First-principles data

When Na3AgO2 in Ibam is calculated with DFT (r2SCAN), the Pugh ratio (K/G) is 1.86, the vl is 5.01 km s⁻¹, the transverse elastic wave velocity vt is 2.80 km s⁻¹, the mean acoustic wave velocity is 3.12 km s⁻¹, the characteristic Debye temperature Θ is 382 K and the glass limit of κ_lat is 1.0 W m-1 K-1.